Computed values

r2SCAN with HSE06 band edges predicts that antimony incorporated on the gallium sublattice in cubic Ga₇AlAs₈ (space group No. 216) (an ordered alloy, on the 4a site with 4 As neighbours at a mean 2.46 Å) (remark: spin-orbit coupling matters here, and is left out) has a transition level above valence band (+2/+1) of 0.71 eV, a transition level below conduction band (+2/+1) of 0.78 eV, a transition level above valence band (+1/0) of 1.16 eV and a transition level below conduction band (+1/0) of 0.32 eV. HSE06 on r2SCAN geometries predicts that interstitial Ti at the full screw dislocation core in cubic Ge (germanium) (space group No. 227) (Burgers vector 1/2⟨110⟩, line along ⟨110⟩, core structure: glide set, reconstructed with a double period, one defect per 16.1 Å of line) (remark: the same calculation in r2SCAN missed its lab check in Si; the core shifts or is rebuilt, so it depends on the defects' spacing; an electronic state is unsure) has a binding energy to the dislocation (positive if they attract, Fermi level 48% of the way up the gap, charge -1 at the core and +1 in the bulk) of 1.07 eV. r²SCAN predicts that an O atom (bonded to 2 In, 1 Ga and 1 Zn; 3.03 Å from the defect) at an O vacancy (charge +2; the missing O was bonded to 2 Ga and 1 Zn; nearest metals Zn at 2.1 Å, Ga at 2.4 Å, Zn at 2.9 Å, Ga at 2.9 Å and In at 3.1 Å) in InGaZnO₄ with an amorphous structure (remark: not checked against measurements; a learned potential made the glass; without the cell's charged background, about 0.2 eV higher per unit of positive charge; with the core hole its sign may differ) has an initial-state O 1s binding-energy shift (relative to its element's mean in the defect-free film) of 0.38 eV and an initial-state O 1s binding-energy shift (relative to the same atom without the defect) of 0.31 eV. PBEsol ΔSCF on r2SCAN geometries predicts that K on Sn's site next to a vacancy of O in α-SnO (space group P4/nmm) (charge +1, atom: K with 3 O at 2.60 to 2.62 Å, part of the defect) (remark: such values missed their lab check, which had only other elements) has a core-level K 2p binding-energy shift (relative to K on Sn's site at charge -1) of 0.75 eV. r2SCAN+rVV10 predicts that octafluorocyclobutane adsorbed on bare Al(111) (coverage 0.91 per nm², intact) has a deformation energy of the surface of 0.00 eV, a deformation energy of the adsorbate of 0.01 eV, an interaction energy of the deformed adsorbate and surface of -0.30 eV and a nonlocal dispersion term of the adsorption energy of -0.23 eV. G0W0 from r2SCAN + r2SCAN relaxation energies predicts that the tantalum interstitial in cubic InAl₃P₄ (space group No. 215) (an ordered alloy) (remark: a lower state may be missing; spin-orbit coupling matters here, and is left out; less sure for a partly filled d or f shell; a charge may not be stable; the host's gap may be too narrow; not converged with the cell's size; not checked against measurements) has a transition level above valence band (0/-1) of 2.48 eV. r2SCAN with half a core hole predicts that an O atom (of a hydroxyl; neighbours Zn at 2.01 Å (which has 4 O), Zn at 2.06 Å (4 O), Zn at 2.10 Å (4 O); H at 0.968 Å; 0.97 Å from the defect) at interstitial H (charge +1; as a hydroxyl; nearest metals Zn at 2.6 Å, Zn at 2.6 Å, Zn at 2.7 Å, Zn at 3.1 Å and Ga at 3.4 Å) in amorphous gallium zinc oxide with an atomic Ga:Zn ratio of 1:5 (1 eV broadening, energy scale calibrated to ZnO's measured peak) (remark: such values missed their lab check; a learned potential made the glass; includes a lasting rearrangement of the glass) has an onset of the O K-edge absorption (where the cross-section reaches 0.25 Mb) of 533.87 eV, a centroid of the O K-edge absorption (over 528 to 548 eV) of 540.35 eV, a peak energy of the O K-edge absorption (1st of 3 peaks) of 536.4 eV, a peak energy of the O K-edge absorption (2nd of 3 peaks) of 539.8 eV and a peak energy of the O K-edge absorption (3rd of 3 peaks) of 544.2 eV. r2SCAN+rVV10 gives the reaction OH* + AcOH → OAc* + H2O (surface group's replacement) on hydroxylated anatase TiO₂(001) with 4.7×10¹⁴ cm⁻² terminal OH groups (1.28 nm² cell) (remark: the saddle covers only a later part of the step) a H-O distance at the transition state (a bond that the reaction forms) of 0.98 Å, a Ti-O distance at the transition state (a bond that the reaction forms) of 2.86 Å, a O-H distance at the transition state (a bond that the reaction breaks) of 1.74 Å, a Ti-O distance at the transition state (a bond that the reaction breaks) of 2.02 Å and a lower bound on the transition state's imaginary frequency of 50 cm-1. DD-RSH-CAM gives hydrogen incorporated on the sulfur sublattice in cubic Zn₄SeS₃ (space group No. 215) (an ordered alloy) (remark: this method missed its lab check) a highest stable charge of 1 e and a lowest stable charge of -1 e. PBE0-D3(BJ) on r2SCAN+rVV10 geometries gives the reaction Si-O + H2S → Si-SH + H-O of one molecule with one Si-O bond in Si₂₂C₂₂O₃₃H₆₆ model of organosilicate glass (SiCOH) with a methyl-to-silicon ratio of 1 (at one 1.62 Å bond picked as typical, with the attacked Si bonded to 3 O and 1 C, and the leaving O to 2 Si at an angle of 148° to the bond) (remark: the same calculation in r2SCAN+rVV10 missed its lab check on reaction energies; the glass is a bond-switching model) a reaction energy (from the free gas and the empty glass, negative if favourable) of 0.77 eV. DD-PBE0 on HSE06 geometries gives a defect pair of indium incorporated on the hafnium sublattice and the copper interstitial in monoclinic hafnium oxide (space group No. 14) (charge -1, spin 1/2, about C1 symmetry, nucleus: Hf with 7 O at 2.07 to 2.28 Å and 1 Cu at 2.69 Å, 2.69 Å from the atom with the most spin) (remark: this charge is never the stable one) a net spin on the atom (in its Voronoi cell) of 0.097 electrons. LC-ωPBE-D3(BJ)/SMD//B3LYP-D4 with no outer waters gives the aqueous equilibrium [Pb(CH2N5)(H2O)4]⁺ + CH2N5⁻ ⇌ [Pb(CH2N5)2(H2O)3] + H2O (ligand, in any protonation state: 5-aminotetrazolate) (remark: the same calculation in ωB97M-V/SMD missed its lab check; the method's mean absolute error on like measurements is 10.4 log units) a log10 of the binding constant at 25 °C of 1.6. RPBE on rescaled PBEsol geometries predicts that the (855) surface plane of cubic W (tungsten) (space group No. 229) (unreconstructed, vicinal to (211)) (remark: not checked against measurements) has a surface energy of 3.39 J/m². When W (Im-3m) is measured, the mean surface energy is 2.8 J/m² (crystal-vapor). RPBE ΔSCF on r2SCAN+rVV10 geometries predicts that a surface Rh atom (bonded to 9 Rh, and to Cl of the adsorbate; level with the adsorbate-free surface's top heavy atom; one of 6 alike) beside intact adsorbed WCl6 on bare Rh(111) (coverage 1.01 per nm²) (remark: its lab check passed, but had no case like this; at best metastable, as a reacted form is lower) has a core-level Rh 3d5/2 binding energy (from the Fermi level, calibrated to one measured line) of 306.97 eV and a core-level Rh 3d5/2 binding-energy shift (relative to the substrate's own line) of -0.25 eV. HSE gives Pd on Nb's site in ferroelectric LiNbO3 (space group R3c) a distance from the Pd atom to its nearest neighbour, O (charge -2) of 2.00 Å, a displacement of the Pd atom from the lattice site (charge -2) of 0.16 Å, a distance from the Pd atom to its nearest neighbour, O (charge -3) of 2.15 Å, a displacement of the Pd atom from the lattice site (charge -3) of 0.14 Å, a distance from the Pd atom to its nearest neighbour, O (charge -4) of 2.13 Å and a displacement of the Pd atom from the lattice site (charge -4) of 0.09 Å. ωB97X-D3(BJ) predicts that gaseous Ru(CH3)Cl(CO)2 has a dipole moment of 2.60 D. HSE gives Sn on La's site in cubic La2O3 (space group Ia-3) (on the 8a site with 6 O neighbours at a mean 2.45 Å) (remark: this method missed its lab check) a highest stable charge of 1 e and a lowest stable charge of -3 e. r²SCAN predicts that barium incorporated on the magnesium sublattice in orthorhombic MgZnO₂ (space group No. 26) (an ordered alloy) has a unpaired electrons (charge +1) of 1 and a unpaired electrons (charge 0) of 0.0. harmonic transition-state theory on optB88-vdW//rev-vdW-DF2 gives surface decomposition of CH₂NH* to CHNH* + H* on the Al termination of NiAl(100) (remark: the same calculation in rev-vdW-DF2 missed its lab check on barriers) a log10 of the forward rate constant in s⁻¹ (200 °C) of 6.3, a log10 of the forward rate constant in s⁻¹ (300 °C) of 7.5, a log10 of the forward rate constant in s⁻¹ (400 °C) of 8.4, a log10 of the backward rate constant in s⁻¹ (300 °C, per site at unit coverages) of 3.6 and a log10 of the reaction probability per collision from the gas (300 °C) of 0.0. HSE06 on r2SCAN geometries predicts that an O atom (bonded to 3 In; 2.59 Å from the defect) at interstitial H (charge +1; as a hydroxyl; nearest metals In at 2.5 Å, Ga at 2.6 Å, In at 2.7 Å, In at 2.7 Å and In at 2.7 Å) in amorphous In-Ga-Zn oxide (In:Ga:Zn = 3:1:1) (remark: such values missed their lab check; a learned potential made the glass) has a quadrupole coupling C_Q of ¹⁷O of 6.92 MHz. ωB97M-V//ωB97X-D3(BJ) gives the gas-phase reaction Si(OCH₃)₄ + PH₃ → CH₃OSi(OCH₃)(PH₂)OCH₃ + CH₃OH a reaction enthalpy at 298 K of 107.9 kJ/mol, a Gibbs energy of reaction at 100 °C and 1 bar of 97.0 kJ/mol, a Gibbs energy of reaction at 200 °C and 1 bar of 93.5 kJ/mol, a Gibbs energy of reaction at 300 °C and 1 bar of 89.8 kJ/mol and a Gibbs energy of reaction at 400 °C and 1 bar of 86.1 kJ/mol. r2SCAN+rVV10 with HSE06 band edges gives interstitial Mn in Al2SbAs (space group P-4m2) (an ordered alloy, in the growth that favours it most, with chemical potentials relative to the elements of -0.45 eV for Mn) (remark: a lower state may be missing; not checked against measurements) a formation energy with Fermi level at valence band top (charge +2) of 0.32 eV, a formation energy with Fermi level at valence band top (charge +1) of 1.07 eV and a formation energy with Fermi level in mid gap of 1.66 eV. HSE gives a defect pair of carbon incorporated on the nitrogen sublattice and carbon incorporated on the nitrogen sublattice in zinc-blende boron nitride (charge -1, spin 1/2, about C2v symmetry, nucleus: B with 4 N at 1.55 to 1.57 Å, 3.05 Å from the atom with the most spin, mean of 4 alike) (remark: in a test radical the isotropic part was over 25% off the all-electron value) a principal ¹¹B hyperfine value (smallest in size) of -0.01 MHz, a principal ¹¹B hyperfine value (middle in size) of 0.72 MHz, a principal ¹¹B hyperfine value (largest in size) of 2.58 MHz and a core-polarization part of the isotropic ¹¹B hyperfine coupling of -0.52 MHz. RPBE on r2SCAN geometries predicts that Y on Si's site in TiSi2 (space group Fddd) (rich limits set by the pure elements or spontaneous vacancies, ignoring other compounds) (remark: not checked against measurements) has a solution energy (Ti-rich, Y from bulk Y) of 1.48 eV and a solution energy (Si-rich, Y from bulk Y) of 2.26 eV.